Computed values

According to ωB97M-V//ωB97X-D3(BJ), the gas-phase protolysis TiF2I2 + HF → TiF3I + HI has a κ_Eckart (highest TS, 100 °C) of 1.5, a κ_Eckart (highest TS, 200 °C) of 1.3, a κ_Eckart (highest TS, 300 °C) of 1.2 and a κ_Eckart (highest TS, 400 °C) of 1.1.
At the hybrid DFT (HSE06) level, Al-site Ag (AgAl) in AlN (charge 0, spin 1, about C1 symmetry, nucleus: N with 3 Al at 1.87 to 1.89 Å and 1 Ag at 2.17 Å, with the most spin) shows a principal component of A(¹⁴N) with the smallest absolute value of -0.71 MHz, a ¹⁴N A-tensor eigenvalue of intermediate magnitude of -1.75 MHz, a largest-magnitude principal component of the nitrogen-14 hyperfine interaction of 32.8 MHz and a core-polarization correction to the ¹⁴N Fermi-contact hyperfine coupling of -11.7 MHz.
At the PBEsol ΔSCF on r2SCAN+rVV10 geometries level, a C atom (in C2H3O2; bonded to 3 H and C) of the adsorbed product of the step OH* + AcOH → OAc* + H2O on (001)-oriented anatase TiO2 after surface hydroxylation (4.7 × 10¹⁴ terminal OH groups/cm²) (coverage 0.78 per nm²) (remark: the real surface's full reconstruction is left out; the product may have lower forms) shows a C 1s core-level binding energy (CLBE, from the surface's pre-adsorption vacuum level, aligned to one measured peak) of 290.44 eV.
At the ωB97M-V//ωB97X-D3(BJ) level, gaseous AsMe2(OtBu) (name: (tert-butoxy)dimethylarsine) shows a ΔE_relax (cation, neutral geometry → cation geometry) of -0.56 eV.
According to RPBE//r2SCAN+rVV10, the reaction Cu* + CF3COOH(g) → Cu(CF3COO)* + H* (on O) at a top Cu atom (originally bonded to 1 O) on bare Cu2O(111) (1.24 nm² cell) (remark: not checked against measurements) has a ligand-uptake reaction energy of -0.87 eV.
At the PBEsol at r2SCAN's lattice level, the N–P complex (NO–PSi) in hafnon (HfO4Si) (charge 0, Cs symmetry) shows a N-P bond distance at the defect site of 1.561 Å.
At the HSE06 on r2SCAN geometries level, cubic ZnS (F-43m) with Br/(Br+S) = 6.25% (1.6×10²¹ cm⁻³) (periodic array of neutral dopants, at the undoped r2SCAN lattice, no spin-orbit coupling) (remark: this method missed its lab check) shows a calculated electron-induced band gap change in the pristine host (jellium model, equal carrier density) of -0.174 eV.
At the DFT (r2SCAN) level, Hf-site Fe (FeHf) in ordered Hf0.5Zr0.5O2 (Pc, No. 7) (net spin 4 μB at charge +2 and 5 μB at charge +1, in a metastable form at charge +1) (remark: the same atoms are lower as another defect; the host itself traps this carrier about as well; this method missed its lab check) shows a (+2/+1) charge transition level above the VBM of 0.49 eV and a (+2/+1) charge transition level below the CBM of 3.97 eV.
At the r2SCAN + T-matrix and Boltzmann transport level, O-site C (CO) in alpha-Ga2O3 (R-3c, No. 167) (charge -1, 1 unpaired electron, no free-carrier scattering, 1e20 defects/cm³, averaged over directions) (remark: this method missed its lab check on dopants that give free carriers; the defect's scattering is probably a little low; leaves out scattering by the defect's spin or reorientation; the change in the bonds probably reaches beyond the atoms calculated) shows a loss of lattice thermal conductivity (LTC) at room temperature of 5.5 % and a defect contribution to the thermal resistivity at room temperature of 3.6 m K/kW.
At the r2SCAN+rVV10 level, 2H-MoS2:F (P63/mmc, [F] = 3.7×10²⁰ cm⁻³, 1% of S sites) (bulk layered crystal, periodic array of neutral dopants, at the undoped r2SCAN+rVV10 lattice, a competing form, site symmetry 3m) (remark: not checked against measurements) shows an energy relative to the preferred form with site symmetry m of 0.22 eV, an average F nearest-neighbor distance of 2.266 Å, a magnitude of the F off-centring from the lattice site of 0.23 Å and a net magnetic moment per dopant of 1 Bohr magnetons.
According to DFT (PBEsol), the band of the bend of OH bonded to two Hf (the highest in wavenumber of 5 such; one mode per cell) at the reacting site after the step O-H* + (O)2HfCl2* → (O)3HfCl* + HCl (earlier: HfCl4 binds at O-H and loses Cl as HCl, then the grafted group loses Cl as HCl to another O-H; one surface proton had also moved) on hydroxylated monoclinic HfO2(001), with 7.6 bridging OH per nm² (1.1 nm² cell) (remark: not checked against measurements; the product may have lower forms) has an out-of-plane IR intensity per cell of 0.0 km/mol.
At the hybrid DFT (HSE06) level, oxygen vacancy with incorporated nitrogen near the interface between amorphous Al2O3 and the amorphous InGa3Zn2O8 beneath it (1.1 Å into the amorphous InGa3Zn2O8 from interface 1) (remark: one site in one model; the passivant doesn't stay bonded at the defect) shows a net spin polarization N↑ − N↓ in charge state +5 of 0.00 Bohr magnetons, a shortest bond length of the N atom, to O, charge state +5 of 1.231 Å and a q_IAO(N), charge state +5 of 0.40 e.
At the r2SCAN+rVV10 level, Ti at the coincidence interface of Ru(0001) with two sheets of graphene (substituting for Ru 3.3 Å from the interface plane, one solute atom per 0.82 nm², matched at 13:16 surface cells, rotated by 13.9°, graphene strained by -1% and -1%) (remark: not checked against measurements; an idealized interface, with no sites tried inside the graphene) shows an impurity segregation energy with respect to the substitutional position in bulk Ru (negative = attractive) of -0.44 eV.
At the PBEsol ΔSCF on r2SCAN+rVV10 geometries level, a C atom (in C6O5W; bonded to W, and to N of the surface) of reacted W(CO)6 (split into C6O5W (on Ga and N) and O (on Ga)) on clean GaN(10-10) (coverage 1.01 per nm²) (remark: its lab check passed, but had no case like this; other products may be lower; less sure, as electrons probably drifted into a level that the hole pulls down) shows a C 1s core-level binding energy (CLBE, from the surface's pre-adsorption vacuum level, aligned to one measured peak) of 290.30 eV.
According to RPBE//rev-vdW-DF2, the reaction TiI4* → TiI3* + I* on Al-terminated γ-TiAl(110) precovered with 8.8 H per nm² (1.37 nm² cell) (remark: it binds differently on the clean surface; DFT didn't follow the whole path; the clean surface's value is doubtful) has a change in apparent activation energy relative to the clean surface, both measured from the gas phase of -1.45 eV.
According to LAK on r2SCAN geometries, an O atom (bonded to 2 In and 1 Zn; 3.21 Å from the defect) at interstitial H (charge +1; as a hydroxyl; nearest metals Zn at 2.2 Å, In at 2.6 Å, In at 2.7 Å, In at 2.7 Å and In at 2.9 Å) in indium zinc oxide (amorphous, 1 In per 1 Zn) (remark: such values missed their lab check; a learned potential made the glass) has a C_Q(¹⁷O) of 2.47 MHz.
According to DFT (r2SCAN), AuSn (P6_3/mmc, No. 194) (NiAs-type structure, in shear on (0001) along [2-1-10], other stresses relaxed) has a ΔV/V0 at shear strain γ = 1.4% of 0.0 %, a ΔV/V0 at shear strain γ = 3.5% of 0.1 %, a ΔV/V0 at shear strain γ = 7% of 0.3 %, a ΔV/V0 at shear strain γ = 10.5% of 0.7 % and a ΔV/V0 at shear strain γ = 14% of 1.3 %.
At the rev-vdW-DF2 level, an ordered monolayer of the amine C8H19N (R-NH2 → RNH2*, R = octyl) on bare TiC(100) (3.57 molecules per nm², 1 per cell) (remark: this kind of calculation missed its lab check) shows a monolayer thickness (top atom of the uncoated surface to top atom of the molecules, excluding H) of 8.2 Å.
According to HSE06 ΔSCF, an O atom (bonded to 2 Si at 1.64 Å with an angle of 166°; 2.2 Å from the defect's centre; 0.4 Å into the amorphous Si4O5N2 from the interface) at an N vacancy (charge 0; spin moment 1 μB; 0.4 Å into the amorphous Si4O5N2 from the interface) in a stack of Si4O5N2/Si(001) (remark: atoms' shifts narrowly missed their lab check; one small model of the interface; the mean of any spin-split line) has an EB − ⟨EB⟩ for O 1s (average taken inside the amorphous Si4O5N2 without the defect) of -0.66 eV.
According to TASK on r2SCAN+rVV10 geometries, a shorted capacitor of polar (Pca21) ZrO2 (001) on Ti-ended TiN(111) and under Mo(110) (8 cation planes thick, rock-salt TiN and bcc Mo strained to fit the film, abrupt single-domain model, polarization counted from cubic fluorite, at the top electrode) (remark: the same calculation in r2SCAN+rVV10 missed its lab check; a band edge is near the Fermi level in r2SCAN+rVV10, so carriers may spill into the film; electrons in the film probably pin an interface's barrier; includes any change in the interface's bonding) has an electron barrier with polarization pointing away from the electrode minus that with it pointing toward the electrode of -0.20 eV.
According to hybrid DFT (HSE06), the N–Ta complex (NO–TaZr) in monoclinic O2Zr (charge +1, spin 1/2, on the O site with 3 Zr at a mean 2.09 Å, about C1 symmetry, nucleus: Zr with 6 O at 2.06 to 2.25 Å and 1 N at 2.18 Å, 2.18 Å from the atom with the most spin) (remark: hardly checked against measurements for such a metal; this charge is never the stable one; the isotropic part lacks core polarization) has an anisotropic component (A∥ − A_iso)/2 of the ⁹¹Zr hyperfine tensor of -1.37 MHz.
According to HISS, O-site C (CO) in bixbyite In2O3 (Ia-3, No. 206) (net spin 0 μB at charge +6 and 1 μB at charge +5) (remark: it has rearranged away from the named sites; one charge is never the lowest (negative U); an unsure charge correction; the host also self-traps holes; such values missed their lab check) has an emission linewidth at 0 K for hole capture by the +5 charge state of 0.44 eV.
At the transition-state theory on r2SCAN+rVV10 level, the reaction GeCl3* + H* → GeCl2* + HCl(g) (elimination from an adsorbed fragment; the group's Cl leaves with the other site's H, and its Ge atom bonds to that site) at two bonded surface atoms (Ge-GeCl3 and Ge-H) on otherwise H-covered Si(110) (1.25 nm² cell) (remark: not checked against measurements; the saddle may be that of another motion) shows a log10 of the first-order rate constant for barrier crossing in 1/s at 400 °C of -0.6, a log10 of the first-order rate constant for barrier crossing in 1/s at 600 °C of 2.9, a log10 of the first-order rate constant for barrier crossing in 1/s at 800 °C of 5.1 and a log10 of the first-order rate constant for barrier crossing in 1/s at 1000 °C of 6.6.
At the DFT (r2SCAN) level, a Si dangling bond (Si₂Ge back-bonds) near the interface of SiO2 with Si0.75Ge0.25(110) strained to the Si lattice (0.8 Å into the Si0.75Ge0.25 from interface 2, total charge 0, reaction: Si-H → bare Si + H in a nearby bond) (remark: one path at one site in one model; more than one step, with one saddle converged; the same calculation in HSE06 missed its lab check) shows an activation barrier in the forward direction of 2.61 eV.